Q: What does TASK give for Cu3Au-type Rh$_{3}$Hf (remark: not checked against measurements)?
A: The G/A (ballistic) across (001) is 1.00 ×10¹⁵ S/m², the G/A (ballistic) across (110) is 1.03 ×10¹⁵ S/m², the G/A (ballistic) across (111) is 1.06 ×10¹⁵ S/m² and the direction-averaged specific Sharvin conductance is 1.03 ×10¹⁵ S/m².